Relaxed structures from a DFT study of these cases:
- atomic B on the Ni-terminated δ-Ni2Si(100) surface; axes b < a < c, 1.9 B atoms/nm²
- subsurface interstitial B under the Ni-terminated δ-Ni2Si(100) surface; axes b < a < c, 1.9 B atoms/nm²
- inward diffusion of B at the Ni-terminated δ-Ni2Si(100) surface; axes b < a < c, 1.9 B atoms/nm²
- outward diffusion of B at the Ni-terminated δ-Ni2Si(100) surface; axes b < a < c, 1.9 B atoms/nm²
- the transition state for diffusion of B into the Ni-terminated δ-Ni2Si(100) surface; axes b < a < c, 1.9 B atoms/nm²

They can include metastable forms, forms that only their symmetry keeps from distorting, and reference structures, such as a clean host or a free molecule. Many lattices were held, and may come from another functional. Learned potentials proposed many of the starting structures, and made any amorphous part.

A slab (1 B, 40 Ni and 20 Si atoms), relaxed in rev-vdW-DF2 with the first 24 atoms held:
61
Lattice="7.9554 0 0 -3.4654 6.5672 0 0 0 25.6" pbc="T T F"
Ni 0.833 1.489 5.5
Ni -0.9 4.773 5.5
Ni 3.056 2.662 6.145
Ni 1.323 5.945 6.145
Si 6.811 0.446 6.372
Si 5.078 3.729 6.372
Si 2.833 0.446 6.732
Si 1.101 3.729 6.732
Ni -0.922 2.662 6.958
Ni -2.655 5.945 6.958
Ni 4.811 1.489 7.603
Ni 3.078 4.773 7.603
Ni 1.412 1.794 8.006
Ni -0.321 5.078 8.006
Ni 7.145 0.622 8.652
Ni 5.412 3.905 8.652
Si 3.39 2.838 8.878
Si 1.657 6.122 8.878
Si -0.588 2.838 9.238
Si -2.321 6.122 9.238
Ni 3.167 0.622 9.464
Ni 1.434 3.905 9.464
Ni 5.39 1.794 10.109
Ni 3.657 5.078 10.109
Ni 0.823 1.484 10.53
Ni -0.909 4.768 10.532
Ni 3.053 2.661 11.139
Ni 1.32 5.944 11.144
Si 6.812 0.447 11.384
Si 5.081 3.731 11.384
Si 2.825 0.442 11.743
Si 1.093 3.725 11.743
Ni -0.916 2.665 12.017
Ni -2.649 5.949 12.017
Ni 4.797 1.493 12.585
Ni 3.073 4.76 12.585
Ni 1.41 1.794 13.026
Ni -0.337 5.07 13.033
Ni 7.16 0.631 13.645
Ni 5.405 3.903 13.645
Si 3.394 2.841 13.902
Si 1.672 6.131 13.851
Si -0.63 2.83 14.327
Si -2.352 6.094 14.327
Ni 3.142 0.603 14.456
Ni 1.404 3.897 14.455
Ni 5.354 1.775 15.048
Ni 3.62 5.062 15.048
Ni 0.881 1.516 15.558
Ni -0.876 4.786 15.573
Ni 3.044 2.657 16.124
Ni 1.258 5.913 16.075
Si 6.823 0.454 16.54
Si 2.771 0.453 16.769
Ni -0.967 2.668 16.786
Si 1.071 3.675 16.768
Si 4.982 3.679 16.789
Ni -2.676 5.907 16.786
Ni 4.762 1.387 17.446
Ni 2.965 4.791 17.446
B 1.981 6.294 17.992

A slab (1 B, 40 Ni and 20 Si atoms), relaxed in rev-vdW-DF2 with the first 24 atoms held:
61
Lattice="7.9554 0 0 -3.4654 6.5672 0 0 0 25.6" pbc="T T F"
Ni 0.833 1.489 5.5
Ni -0.9 4.773 5.5
Ni 3.056 2.662 6.145
Ni 1.323 5.945 6.145
Si 6.811 0.446 6.372
Si 5.078 3.729 6.372
Si 2.833 0.446 6.732
Si 1.101 3.729 6.732
Ni -0.922 2.662 6.958
Ni -2.655 5.945 6.958
Ni 4.811 1.489 7.603
Ni 3.078 4.773 7.603
Ni 1.412 1.794 8.006
Ni -0.321 5.078 8.006
Ni 7.145 0.622 8.652
Ni 5.412 3.905 8.652
Si 3.39 2.838 8.878
Si 1.657 6.122 8.878
Si -0.588 2.838 9.238
Si -2.321 6.122 9.238
Ni 3.167 0.622 9.464
Ni 1.434 3.905 9.464
Ni 5.39 1.794 10.109
Ni 3.657 5.078 10.109
Ni 0.831 1.488 10.54
Ni -0.904 4.77 10.524
Ni 3.067 2.667 11.135
Ni 1.339 5.954 11.127
Si 6.808 0.444 11.389
Si 5.08 3.731 11.391
Si 2.831 0.46 11.741
Si 1.112 3.72 11.74
Ni -0.913 2.662 12.012
Ni -2.65 5.954 12.013
Ni 4.776 1.479 12.632
Ni 3.051 4.749 12.632
Ni -0.248 5.116 12.956
Ni 1.437 1.809 13.063
Ni 7.125 0.613 13.631
Ni 5.429 3.915 13.631
Si 3.441 2.866 14.05
Si 1.652 6.119 14.029
Si -0.604 2.778 14.323
Si -2.381 6.145 14.324
Ni 3.133 0.646 14.584
Ni 1.435 3.865 14.585
Ni 5.394 1.763 15.107
Ni 3.632 5.101 15.107
Ni -0.814 4.819 15.256
Ni 0.844 1.497 15.655
Ni 3.058 2.665 16.305
Ni 1.21 5.887 16.267
Si 6.855 0.471 16.774
Ni -0.984 2.834 16.798
Ni -2.549 5.8 16.798
Si 2.819 0.475 16.973
Si 1.115 3.703 16.975
B -0.719 4.869 17.181
Si 4.931 3.653 17.297
Ni 4.879 1.424 17.502
Ni 3.061 4.869 17.502

A slab (1 B, 40 Ni and 20 Si atoms), relaxed in rev-vdW-DF2 with the first 24 atoms held:
61
Lattice="7.9554 0 0 -3.4654 6.5672 0 0 0 25.6" pbc="T T F"
Ni 0.833 1.489 5.5
Ni -0.9 4.773 5.5
Ni 3.056 2.662 6.145
Ni 1.323 5.945 6.145
Si 6.811 0.446 6.372
Si 5.078 3.729 6.372
Si 2.833 0.446 6.732
Si 1.101 3.729 6.732
Ni -0.922 2.662 6.958
Ni -2.655 5.945 6.958
Ni 4.811 1.489 7.603
Ni 3.078 4.773 7.603
Ni 1.412 1.794 8.006
Ni -0.321 5.078 8.006
Ni 7.145 0.622 8.652
Ni 5.412 3.905 8.652
Si 3.39 2.838 8.878
Si 1.657 6.122 8.878
Si -0.588 2.838 9.238
Si -2.321 6.122 9.238
Ni 3.167 0.622 9.464
Ni 1.434 3.905 9.464
Ni 5.39 1.794 10.109
Ni 3.657 5.078 10.109
Ni 0.787 1.464 10.546
Ni -0.919 4.762 10.528
Ni 3.026 2.647 11.115
Ni 1.297 5.932 11.136
Si 5.084 3.732 11.355
Si 6.789 0.434 11.49
Si 2.793 0.445 11.752
Si 1.078 3.698 11.752
Ni -0.925 2.638 12.055
Ni -2.676 5.957 12.055
Ni 4.76 1.567 12.579
Ni 3.114 4.689 12.579
Ni -0.423 5.026 13.011
Ni 1.363 1.77 13.063
Si 1.545 6.064 13.468
Ni 5.423 3.911 13.595
Ni 7.06 0.577 13.851
Si 3.365 2.826 13.976
Si -0.64 2.864 14.386
Si -2.33 6.064 14.387
Ni 3.161 0.61 14.459
Ni 1.421 3.909 14.458
Ni 5.245 1.995 15.099
Ni 3.741 4.845 15.1
Ni 0.858 1.502 15.616
Ni 1.717 6.153 15.602
Ni -0.558 4.953 15.71
Ni 2.992 2.628 16.283
Si 6.971 0.53 16.666
Si 2.746 0.45 16.834
Ni -1.055 2.77 16.766
Si 1.054 3.655 16.834
Ni -2.64 5.775 16.767
Si 4.821 3.593 17.064
B 0.834 5.687 17.282
Ni 4.862 1.143 17.439
Ni 2.821 5.009 17.439

A slab (1 B, 40 Ni and 20 Si atoms), relaxed in rev-vdW-DF2 with the first 24 atoms held:
61
Lattice="7.9554 0 0 -3.4654 6.5672 0 0 0 25.6" pbc="T T F"
Ni 0.833 1.489 5.5
Ni -0.9 4.773 5.5
Ni 3.056 2.662 6.145
Ni 1.323 5.945 6.145
Si 6.811 0.446 6.372
Si 5.078 3.729 6.372
Si 2.833 0.446 6.732
Si 1.101 3.729 6.732
Ni -0.922 2.662 6.958
Ni -2.655 5.945 6.958
Ni 4.811 1.489 7.603
Ni 3.078 4.773 7.603
Ni 1.412 1.794 8.006
Ni -0.321 5.078 8.006
Ni 7.145 0.622 8.652
Ni 5.412 3.905 8.652
Si 3.39 2.838 8.878
Si 1.657 6.122 8.878
Si -0.588 2.838 9.238
Si -2.321 6.122 9.238
Ni 3.167 0.622 9.464
Ni 1.434 3.905 9.464
Ni 5.39 1.794 10.109
Ni 3.657 5.078 10.109
Ni 0.76 1.501 10.55
Ni -0.855 4.77 10.517
Ni 3.019 2.612 11.09
Ni 1.342 5.977 11.195
Si 5.087 3.698 11.32
Si 6.805 0.486 11.578
Si 1.019 3.682 11.711
Si 2.844 0.483 11.8
Ni -2.621 5.945 11.838
Ni -0.953 2.688 12.16
Ni 3.014 4.58 12.483
Ni 4.806 1.586 12.647
Ni -0.319 5.106 13.029
Ni 1.333 1.764 13.11
B 4.109 5.895 13.386
Ni 5.355 4.153 13.572
Si 1.707 6.139 13.729
Si 3.345 2.896 13.999
Ni 3.239 0.701 14.438
Ni 6.969 0.876 14.414
Si -0.681 3.095 14.435
Ni 1.411 3.988 14.502
Si -2.279 6.332 14.596
Ni 3.651 5.027 15.142
Ni 5.188 2.282 15.208
Ni -0.718 5.047 15.645
Ni 0.932 1.76 15.769
Ni 1.478 6.209 16
Ni 3.015 2.847 16.309
Si 2.926 0.596 16.807
Ni -0.951 2.933 16.84
Si 6.866 0.665 16.898
Si 1.115 4.036 16.851
Ni -2.599 6.076 16.893
Si 4.946 3.858 17.094
Ni 4.858 1.595 17.525
Ni 3.044 5.065 17.54

A slab (1 B, 40 Ni and 20 Si atoms), relaxed in rev-vdW-DF2 with the first 24 atoms held:
61
Lattice="7.9554 0 0 -3.4654 6.5672 0 0 0 25.6" pbc="T T F"
Ni 0.833 1.489 5.5
Ni -0.9 4.773 5.5
Ni 3.056 2.662 6.145
Ni 1.323 5.945 6.145
Si 6.811 0.446 6.372
Si 5.078 3.729 6.372
Si 2.833 0.446 6.732
Si 1.101 3.729 6.732
Ni -0.922 2.662 6.958
Ni -2.655 5.945 6.958
Ni 4.811 1.489 7.603
Ni 3.078 4.773 7.603
Ni 1.412 1.794 8.006
Ni -0.321 5.078 8.006
Ni 7.145 0.622 8.652
Ni 5.412 3.905 8.652
Si 3.39 2.838 8.878
Si 1.657 6.122 8.878
Si -0.588 2.838 9.238
Si -2.321 6.122 9.238
Ni 3.167 0.622 9.464
Ni 1.434 3.905 9.464
Ni 5.39 1.794 10.109
Ni 3.657 5.078 10.109
Ni 0.808 1.476 10.547
Ni -0.885 4.781 10.498
Ni 1.336 5.952 11.13
Ni 3.05 2.659 11.167
Si 5.051 3.716 11.293
Si 6.829 0.455 11.385
Si 2.836 0.457 11.744
Si 1.112 3.725 11.745
Ni -0.949 2.738 12.085
Ni -2.607 5.881 12.086
Ni 4.8 1.483 12.616
Ni 3.067 4.768 12.617
Ni 1.378 1.777 13.013
Ni -0.317 5.08 12.981
B -2.108 4.135 13.199
Ni 7.179 0.641 13.593
Si 3.419 2.854 13.894
Si 1.603 6.094 13.897
Ni 3.087 0.625 14.45
Si -0.729 2.799 14.417
Ni 1.391 3.838 14.45
Si -2.434 6.029 14.417
Ni 5.167 3.777 15.038
Ni 5.447 1.416 15.153
Ni 3.376 5.342 15.154
Ni 0.841 1.495 15.635
Ni -0.704 4.877 15.552
Ni 3.095 2.684 16.157
Ni 1.253 5.91 16.233
Si 2.764 0.465 16.794
Ni -1.069 2.747 16.784
Si 1.077 3.663 16.795
Ni -2.669 5.778 16.785
Si 6.809 0.447 16.94
Ni 4.771 1.397 17.538
Si 4.88 3.626 17.471
Ni 2.979 4.795 17.538

A slab (1 B, 40 Ni and 20 Si atoms), relaxed in rev-vdW-DF2 with the first 24 atoms held:
61
Lattice="7.9554 0 0 -3.4654 6.5672 0 0 0 25.6" pbc="T T F"
Ni 0.833 1.489 5.5
Ni -0.9 4.773 5.5
Ni 3.056 2.662 6.145
Ni 1.323 5.945 6.145
Si 6.811 0.446 6.372
Si 5.078 3.729 6.372
Si 2.833 0.446 6.732
Si 1.101 3.729 6.732
Ni -0.922 2.662 6.958
Ni -2.655 5.945 6.958
Ni 4.811 1.489 7.603
Ni 3.078 4.773 7.603
Ni 1.412 1.794 8.006
Ni -0.321 5.078 8.006
Ni 7.145 0.622 8.652
Ni 5.412 3.905 8.652
Si 3.39 2.838 8.878
Si 1.657 6.122 8.878
Si -0.588 2.838 9.238
Si -2.321 6.122 9.238
Ni 3.167 0.622 9.464
Ni 1.434 3.905 9.464
Ni 5.39 1.794 10.109
Ni 3.657 5.078 10.109
Ni 0.843 1.587 10.526
Ni -0.849 4.793 10.486
Ni 1.4 5.916 11.136
Ni 3.168 2.538 11.158
Si 6.801 0.521 11.405
Si 5.067 3.695 11.437
Si 1.303 3.665 11.706
Ni -2.67 6.052 11.777
Si 2.966 0.323 11.893
Ni -0.779 2.768 12.148
B -1.385 4.757 12.404
Ni 4.962 1.423 12.662
Ni 3.183 4.678 12.665
Ni 1.654 1.79 13.1
Ni 0.277 4.941 13.286
Ni 7.437 0.628 13.637
Ni 5.702 3.831 13.893
Si 3.66 2.79 14.05
Si 2.05 6.131 14.147
Si -2.087 6.083 14.343
Si -0.284 2.748 14.5
Ni 3.415 0.535 14.568
Ni 1.767 3.804 14.748
Ni 3.926 5.075 15.147
Ni 5.652 1.677 15.167
Ni 1.212 1.431 15.682
Ni -0.586 4.751 15.711
Ni 3.35 2.568 16.279
Ni 1.557 5.834 16.326
Si 3.107 0.379 16.933
Ni -0.639 2.558 16.857
Si 5.321 3.627 16.937
Ni -2.403 5.881 16.87
Si 6.999 0.318 16.985
Si 1.393 3.611 17.01
Ni 5.073 1.414 17.572
Ni 3.36 4.665 17.559

A slab (1 B, 40 Ni and 20 Si atoms), relaxed in rev-vdW-DF2 with the first 24 atoms held:
61
Lattice="7.9554 0 0 -3.4654 6.5672 0 0 0 25.6" pbc="T T F"
Ni 0.833 1.489 5.5
Ni -0.9 4.773 5.5
Ni 3.056 2.662 6.145
Ni 1.323 5.945 6.145
Si 6.811 0.446 6.372
Si 5.078 3.729 6.372
Si 2.833 0.446 6.732
Si 1.101 3.729 6.732
Ni -0.922 2.662 6.958
Ni -2.655 5.945 6.958
Ni 4.811 1.489 7.603
Ni 3.078 4.773 7.603
Ni 1.412 1.794 8.006
Ni -0.321 5.078 8.006
Ni 7.145 0.622 8.652
Ni 5.412 3.905 8.652
Si 3.39 2.838 8.878
Si 1.657 6.122 8.878
Si -0.588 2.838 9.238
Si -2.321 6.122 9.238
Ni 3.167 0.622 9.464
Ni 1.434 3.905 9.464
Ni 5.39 1.794 10.109
Ni 3.657 5.078 10.109
Ni 0.818 1.539 10.545
Ni -0.866 4.732 10.545
Ni 3.087 2.682 11.129
Ni 1.357 5.96 11.129
Si 6.789 0.48 11.465
Si 5.094 3.692 11.464
Si 2.873 0.466 11.714
Si 1.114 3.736 11.722
Ni -2.673 5.936 11.766
Ni -0.89 2.678 12.148
Ni 4.803 1.486 12.638
Ni 3.062 4.764 12.632
Ni 1.56 1.896 13.084
Ni -0.154 5.142 13.084
B -1.774 6.41 13.396
Ni 7.464 0.557 13.729
Ni 5.539 4.206 13.729
Si 3.549 2.911 14.035
Si 1.806 6.213 14.035
Si -0.585 2.84 14.438
Ni 3.146 0.611 14.588
Ni 1.436 3.907 14.562
Ni 5.434 1.819 15.067
Ni 3.522 5.008 15.146
Si -2.515 6.019 15.242
Ni 0.997 1.63 15.759
Ni -0.691 4.827 15.76
Ni 3.177 2.715 16.259
Ni 1.435 6.016 16.26
Ni -0.878 2.684 16.859
Si 1.219 3.791 16.904
Si 2.957 0.511 16.954
Si 6.852 0.452 17.156
Si 5.109 3.76 17.153
Ni -2.51 6.023 17.408
Ni 4.901 1.537 17.561
Ni 3.159 4.815 17.612

A slab (1 B, 40 Ni and 20 Si atoms), relaxed in rev-vdW-DF2 with the first 24 atoms held:
61
Lattice="7.9554 0 0 -3.4654 6.5672 0 0 0 25.6" pbc="T T F"
Ni 0.833 1.489 5.5
Ni -0.9 4.773 5.5
Ni 3.056 2.662 6.145
Ni 1.323 5.945 6.145
Si 6.811 0.446 6.372
Si 5.078 3.729 6.372
Si 2.833 0.446 6.732
Si 1.101 3.729 6.732
Ni -0.922 2.662 6.958
Ni -2.655 5.945 6.958
Ni 4.811 1.489 7.603
Ni 3.078 4.773 7.603
Ni 1.412 1.794 8.006
Ni -0.321 5.078 8.006
Ni 7.145 0.622 8.652
Ni 5.412 3.905 8.652
Si 3.39 2.838 8.878
Si 1.657 6.122 8.878
Si -0.588 2.838 9.238
Si -2.321 6.122 9.238
Ni 3.167 0.622 9.464
Ni 1.434 3.905 9.464
Ni 5.39 1.794 10.109
Ni 3.657 5.078 10.109
Ni 0.811 1.477 10.533
Ni -0.914 4.765 10.52
Ni 1.301 5.934 11.14
Ni 3.059 2.663 11.176
Si 6.802 0.441 11.44
Si 5.081 3.731 11.351
Si 2.804 0.44 11.731
Si 1.079 3.708 11.731
Ni -0.925 2.648 12.022
Ni -2.668 5.95 12.022
Ni 4.822 1.394 12.595
Ni 3.006 4.834 12.595
Ni 1.383 1.779 13.015
Ni -0.325 5.076 12.997
B 1.504 6.041 13.441
Ni 5.469 3.935 13.561
Ni 6.985 0.537 13.779
Si 3.368 2.826 13.797
Si -0.588 2.836 14.337
Si -2.323 6.123 14.337
Ni 1.413 4.11 14.45
Ni 3.324 0.488 14.45
Ni 5.298 1.97 14.995
Ni 3.75 4.903 14.995
Ni 0.982 1.568 15.42
Si 1.918 6.26 15.598
Ni -0.914 4.765 15.679
Ni 3.045 2.656 16.018
Si 5.08 3.73 16.696
Si 2.661 0.532 16.815
Ni -0.912 2.389 16.767
Si 1.075 3.538 16.815
Ni -2.875 6.108 16.766
Ni 4.758 1.491 17.32
Ni 3.049 4.728 17.319
Ni 0.797 5.668 17.484
Si 6.577 0.322 17.863

A slab (1 B, 40 Ni and 20 Si atoms), relaxed in rev-vdW-DF2 with the first 24 atoms held:
61
Lattice="7.9554 0 0 -3.4654 6.5672 0 0 0 25.6" pbc="T T F"
Ni 0.833 1.489 5.5
Ni -0.9 4.773 5.5
Ni 3.056 2.662 6.145
Ni 1.323 5.945 6.145
Si 6.811 0.446 6.372
Si 5.078 3.729 6.372
Si 2.833 0.446 6.732
Si 1.101 3.729 6.732
Ni -0.922 2.662 6.958
Ni -2.655 5.945 6.958
Ni 4.811 1.489 7.603
Ni 3.078 4.773 7.603
Ni 1.412 1.794 8.006
Ni -0.321 5.078 8.006
Ni 7.145 0.622 8.652
Ni 5.412 3.905 8.652
Si 3.39 2.838 8.878
Si 1.657 6.122 8.878
Si -0.588 2.838 9.238
Si -2.321 6.122 9.238
Ni 3.167 0.622 9.464
Ni 1.434 3.905 9.464
Ni 5.39 1.794 10.109
Ni 3.657 5.078 10.109
Ni 0.82 1.482 10.536
Ni -0.904 4.771 10.528
Ni 3.053 2.66 11.136
Ni 1.331 5.95 11.147
Si 6.815 0.448 11.399
Si 5.08 3.73 11.361
Si 2.826 0.45 11.741
Si 1.1 3.721 11.741
Ni -0.916 2.666 12.021
Ni -2.648 5.948 12.021
Ni 4.791 1.499 12.596
Ni 3.075 4.75 12.597
Ni -0.295 5.092 12.999
Ni 1.401 1.789 13.054
Ni 5.462 3.932 13.641
Ni 7.132 0.616 13.67
Si 3.422 2.855 13.943
Si 1.652 6.119 13.87
Si -0.576 2.8 14.327
Si -2.346 6.154 14.328
Ni 3.144 0.646 14.486
Ni 1.441 3.873 14.487
Ni 5.351 1.824 15.055
Ni 3.659 5.031 15.055
Ni -0.773 4.84 15.449
Ni 0.787 1.466 15.726
B 5.331 3.863 15.718
Ni 1.337 5.954 16.072
Ni 3.121 2.697 16.229
Si 2.806 0.402 16.796
Si 6.83 0.457 16.79
Ni -1.15 2.829 16.804
Si 1.048 3.733 16.797
Ni -2.646 5.664 16.804
Ni 4.811 1.344 17.498
Ni 2.958 4.856 17.499
Si 4.766 3.565 17.804

A slab (1 B, 40 Ni and 20 Si atoms), relaxed in rev-vdW-DF2 with the first 24 atoms held:
61
Lattice="7.9554 0 0 -3.4654 6.5672 0 0 0 25.6" pbc="T T F"
Ni 0.833 1.489 5.5
Ni -0.9 4.773 5.5
Ni 3.056 2.662 6.145
Ni 1.323 5.945 6.145
Si 6.811 0.446 6.372
Si 5.078 3.729 6.372
Si 2.833 0.446 6.732
Si 1.101 3.729 6.732
Ni -0.922 2.662 6.958
Ni -2.655 5.945 6.958
Ni 4.811 1.489 7.603
Ni 3.078 4.773 7.603
Ni 1.412 1.794 8.006
Ni -0.321 5.078 8.006
Ni 7.145 0.622 8.652
Ni 5.412 3.905 8.652
Si 3.39 2.838 8.878
Si 1.657 6.122 8.878
Si -0.588 2.838 9.238
Si -2.321 6.122 9.238
Ni 3.167 0.622 9.464
Ni 1.434 3.905 9.464
Ni 5.39 1.794 10.109
Ni 3.657 5.078 10.109
Ni 0.832 1.489 10.536
Ni -0.902 4.771 10.527
Ni 3.062 2.665 11.129
Ni 1.335 5.952 11.142
Si 6.811 0.446 11.378
Si 5.082 3.731 11.384
Si 2.831 0.458 11.744
Si 1.109 3.721 11.745
Ni -0.91 2.662 12.008
Ni -2.648 5.955 12.009
Ni 4.775 1.499 12.616
Ni 3.066 4.738 12.616
Ni -0.279 5.101 12.982
Ni 1.437 1.808 13.059
Ni 7.134 0.616 13.622
Ni 5.432 3.916 13.629
Si 1.659 6.123 13.932
Si 3.438 2.863 14.052
Si -0.61 2.791 14.318
Si -2.372 6.13 14.318
Ni 3.135 0.63 14.551
Ni 1.423 3.874 14.551
Ni 5.384 1.776 15.08
Ni 3.639 5.084 15.08
Ni -0.816 4.816 15.348
Ni 0.815 1.479 15.633
Ni 1.3 5.933 16.144
Ni 2.999 2.632 16.285
Si 6.788 0.433 16.757
Ni -1.004 2.743 16.813
Ni -2.633 5.832 16.814
Si 2.824 0.38 16.903
Si 1.041 3.757 16.903
Si 4.874 3.621 17.282
B -1.157 4.636 17.264
Ni 4.814 1.392 17.488
Ni 3 4.829 17.488

A slab (1 B, 40 Ni and 20 Si atoms), relaxed in rev-vdW-DF2 with the first 24 atoms held:
61
Lattice="7.9554 0 0 -3.4654 6.5672 0 0 0 25.6" pbc="T T F"
Ni 0.833 1.489 5.5
Ni -0.9 4.773 5.5
Ni 3.056 2.662 6.145
Ni 1.323 5.945 6.145
Si 6.811 0.446 6.372
Si 5.078 3.729 6.372
Si 2.833 0.446 6.732
Si 1.101 3.729 6.732
Ni -0.922 2.662 6.958
Ni -2.655 5.945 6.958
Ni 4.811 1.489 7.603
Ni 3.078 4.773 7.603
Ni 1.412 1.794 8.006
Ni -0.321 5.078 8.006
Ni 7.145 0.622 8.652
Ni 5.412 3.905 8.652
Si 3.39 2.838 8.878
Si 1.657 6.122 8.878
Si -0.588 2.838 9.238
Si -2.321 6.122 9.238
Ni 3.167 0.622 9.464
Ni 1.434 3.905 9.464
Ni 5.39 1.794 10.109
Ni 3.657 5.078 10.109
Ni 0.847 1.496 10.528
Ni -0.876 4.785 10.526
Ni 3.079 2.674 11.153
Ni 1.338 5.952 11.153
Si 5.108 3.744 11.319
Si 6.827 0.454 11.362
Si 2.849 0.455 11.749
Si 1.118 3.736 11.749
Ni -0.892 2.666 11.989
Ni -2.634 5.966 11.988
Ni 4.826 1.488 12.606
Ni 3.087 4.785 12.606
Ni 1.437 1.807 13.028
Ni -0.317 5.08 13.056
Ni 5.441 3.919 13.533
Ni 7.168 0.632 13.662
Si 3.403 2.844 13.932
Si 1.661 6.123 13.86
Si -0.591 2.879 14.297
Si -2.287 6.095 14.296
Ni 3.171 0.628 14.493
Ni 1.443 3.904 14.492
Ni 5.336 2.018 15.085
Ni 3.815 4.904 15.086
Ni 0.938 1.543 15.502
Ni -1.129 4.651 15.753
Si 6.704 0.387 15.923
Ni 1.124 5.84 16.06
Ni 3.092 2.679 16.248
Si 2.766 0.441 16.829
Si 1.06 3.675 16.827
Si 5.025 3.698 17.013
Ni -0.852 2.357 17.072
Ni -2.866 6.174 17.074
Ni 4.973 1.227 17.454
Ni 2.954 5.051 17.453
B 6.761 0.417 17.966

A slab (1 B, 40 Ni and 20 Si atoms), relaxed in rev-vdW-DF2 with the first 24 atoms held:
61
Lattice="7.9554 0 0 -3.4654 6.5672 0 0 0 25.6" pbc="T T F"
Ni 0.833 1.489 5.5
Ni -0.9 4.773 5.5
Ni 3.056 2.662 6.145
Ni 1.323 5.945 6.145
Si 6.811 0.446 6.372
Si 5.078 3.729 6.372
Si 2.833 0.446 6.732
Si 1.101 3.729 6.732
Ni -0.922 2.662 6.958
Ni -2.655 5.945 6.958
Ni 4.811 1.489 7.603
Ni 3.078 4.773 7.603
Ni 1.412 1.794 8.006
Ni -0.321 5.078 8.006
Ni 7.145 0.622 8.652
Ni 5.412 3.905 8.652
Si 3.39 2.838 8.878
Si 1.657 6.122 8.878
Si -0.588 2.838 9.238
Si -2.321 6.122 9.238
Ni 3.167 0.622 9.464
Ni 1.434 3.905 9.464
Ni 5.39 1.794 10.109
Ni 3.657 5.078 10.109
Ni 0.774 1.457 10.585
Ni -0.958 4.743 10.585
Ni 3.034 2.619 11.102
Ni 1.279 5.949 11.104
Si 6.751 0.446 11.448
Si 5.045 3.68 11.443
Si 0.975 3.663 11.677
Si 2.807 0.431 11.763
Ni -2.697 5.924 12.04
Ni -0.951 2.648 12.158
Ni 2.877 4.658 12.471
Ni 4.777 1.469 12.623
Ni 1.53 1.871 13.112
Ni -0.191 5.131 13.114
B 4.213 5.379 13.611
Ni 7.275 0.726 13.767
Ni 5.563 3.958 13.762
Si 3.521 2.9 14.028
Si 1.787 6.193 14.026
Si -0.442 2.92 14.473
Ni 3.298 0.689 14.599
Ni 1.582 3.984 14.617
Si -2.138 6.22 14.564
Ni 5.491 1.851 15.129
Ni 3.77 5.139 15.417
Ni 1.074 1.63 15.717
Ni -0.65 4.894 15.72
Ni 3.229 2.764 16.282
Ni 1.503 6.032 16.282
Ni -0.797 2.728 16.848
Si 3.014 0.544 16.933
Si 1.264 3.816 16.949
Ni -2.483 6.039 16.95
Si 6.911 0.488 17.094
Si 5.171 3.79 17.094
Ni 4.958 1.568 17.576
Ni 3.188 4.831 17.718

A slab (1 B, 40 Ni and 20 Si atoms), relaxed in rev-vdW-DF2 with the first 24 atoms held:
61
Lattice="7.9554 0 0 -3.4654 6.5672 0 0 0 25.6" pbc="T T F"
Ni 0.833 1.489 5.5
Ni -0.9 4.773 5.5
Ni 3.056 2.662 6.145
Ni 1.323 5.945 6.145
Si 6.811 0.446 6.372
Si 5.078 3.729 6.372
Si 2.833 0.446 6.732
Si 1.101 3.729 6.732
Ni -0.922 2.662 6.958
Ni -2.655 5.945 6.958
Ni 4.811 1.489 7.603
Ni 3.078 4.773 7.603
Ni 1.412 1.794 8.006
Ni -0.321 5.078 8.006
Ni 7.145 0.622 8.652
Ni 5.412 3.905 8.652
Si 3.39 2.838 8.878
Si 1.657 6.122 8.878
Si -0.588 2.838 9.238
Si -2.321 6.122 9.238
Ni 3.167 0.622 9.464
Ni 1.434 3.905 9.464
Ni 5.39 1.794 10.109
Ni 3.657 5.078 10.109
Ni 0.783 1.484 10.547
Ni -0.933 4.735 10.547
Ni 3.027 2.639 11.149
Ni 1.288 5.935 11.15
Si 6.786 0.452 11.439
Si 5.07 3.705 11.438
Si 2.797 0.427 11.731
Si 1.034 3.694 11.71
Ni -2.677 5.934 11.966
Ni -0.943 2.651 12.15
Ni 3.034 4.749 12.531
Ni 4.807 1.489 12.586
Ni 1.362 1.779 13.058
Ni -0.363 5.046 13.058
Ni 7.15 0.497 13.76
Si 3.35 2.776 13.803
Ni 5.311 3.982 13.759
Si 1.581 6.126 13.799
Si -2.141 6.218 14.169
Ni 3.249 0.665 14.548
Si -0.632 2.816 14.457
Ni 1.404 3.89 14.498
B 3.192 4.838 14.518
Ni 5.407 1.808 15.06
Ni 1.039 1.455 15.723
Ni -0.811 4.963 15.722
Ni 4.432 5.488 15.724
Ni 3.278 2.908 16.095
Ni 1.657 5.991 16.091
Si 3.084 0.576 16.826
Ni -0.774 2.74 16.816
Si 1.252 3.811 16.86
Si 7.016 0.518 17.167
Si 5.252 3.855 17.163
Ni 4.994 1.584 17.445
Ni -2.283 6.139 17.592
Ni 3.199 4.836 17.696
